According to r2SCANh, caesium hexafluorozirconate in P3̄m1 has a ΔEf of -3.73 eV atom⁻¹.
According to HSE06, SrGe(BO₃)₂ in R3̄ has a ΔEf of -2.48 eV atom⁻¹.
According to HSE06+D3, CuPt₃O₆ in Cmmm has a ΔEf of -0.49 eV atom⁻¹.
At the r2SCAN level, MoGaB in Cmcm shows a ΔEf of -0.32 eV atom⁻¹.
At the PBE level, U7N6Te4 in I4/mmm shows a ΔEf of -1.21 eV atom⁻¹.
According to r2SCAN, Ti₂SnB in Cmcm has a ΔEf of -0.48 eV atom⁻¹.
At the vdW-DF-cx level, La2IrI2 in P-3m1 shows a ΔEf of -1.15 eV atom⁻¹.
At the r2SCAN+U+rVV10 level, Mn(SeO3)2 in P21/c shows a ΔEf of -1.20 eV atom⁻¹.
According to r2SCAN, Sr₂CrTiO₆ in P4/mbm has a ΔEf of -3.06 eV atom⁻¹.
According to PBE, GdCoO₂ in R3̄m has a ΔEf of -2.13 eV atom⁻¹.
According to r2SCAN+rVV10, Co(NH2)2 in Ibam has a ΔEf of -0.18 eV atom⁻¹.
According to r2SCAN, NaNd₂RuO₆ in P2₁/c has a ΔEf of -2.60 eV atom⁻¹.
According to r2SCAN+rVV10, BaNbO₂N in P4mm has a ΔEf of -2.59 eV atom⁻¹.
According to PBE, BeB4 in Cmc21 has a ΔEf of 0.24 eV atom⁻¹. In experiments on BeB4 (phase not stated), the formation enthalpy is -20.8 kcal/mol, or -0.18 eV/atom (298 K).
According to r2SCAN, ZrCo₄Au in F4̄3m has a ΔEf of -0.19 eV atom⁻¹.
According to r2SCAN, Eu₂SeF₂ in I4/mmm has a ΔEf of -3.34 eV atom⁻¹.
According to r2SCAN, Ba2FeMoO6 in Cmcm has a ΔEf of -2.56 eV atom⁻¹.
At the r2SCAN+rVV10 level, RbPaSe₃ in Pnma shows a ΔEf of -1.57 eV atom⁻¹.
At the r2SCAN+rVV10 level, spinel trinickel tetraselenide shows a ΔEf of -0.38 eV atom⁻¹.
According to r2SCAN+D4, SCl₂·H₂O in P2₁ has a ΔEf of -0.60 eV atom⁻¹.
At the r2SCAN level, GdPd₂Si₂ in I4/mmm shows a ΔEf of -0.95 eV atom⁻¹.
At the r2SCAN level, Sc₂Pt₃Zn in P3̄m1 shows a ΔEf of -1.09 eV atom⁻¹.
According to r2SCAN+rVV10, La3Ag3As4 in R-3m has a ΔEf of -1.08 eV atom⁻¹.
At the HSE06+D3 level, HgAu₂Se₂ in C2/m shows a ΔEf of -0.08 eV atom⁻¹.
At the HSE06 level, Sm2MnTcO6 in P21/c shows a ΔEf of -2.72 eV atom⁻¹.
According to r2SCAN, Ag₂F₅ in P4/m has a ΔEf of -1.19 eV atom⁻¹.
According to r2SCAN+U, Cs₂CoSiO₄ in Cmc2₁ has a ΔEf of -2.26 eV atom⁻¹.
According to r2SCAN, NbRh₂Zn in I4/mmm has a ΔEf of -0.59 eV atom⁻¹.
According to PBE, CaUSn6 in Fm-3m has a ΔEf of -0.27 eV atom⁻¹.
According to r2SCAN+D4, lutetium trihydroxide in Pm has a ΔEf of -2.05 eV atom⁻¹.
According to r2SCAN, LiTl₂LuCl₆ in Fm3̄m has a ΔEf of -1.95 eV atom⁻¹.
According to r2SCAN, CsCuSe₄ in P1̄ has a ΔEf of -0.51 eV atom⁻¹.